DFT results

1. C₁₄H₂₂Cl₂Cu₂N₄O₂ (P1̄), at 2 GPa: PET-OMat-S+D3(BJ) (machine-learned potential) lowest optical phonon at the zone centre (negative if imaginary) 52.34 cm⁻¹